{"compound": "Ru5ZnSi4 (ruthenium zinc silicide)", "space_group": "P4/mmm, no. 123", "system": "(110) face", "method": "r2SCAN meta-GGA", "workfunction [eV]": 4.8}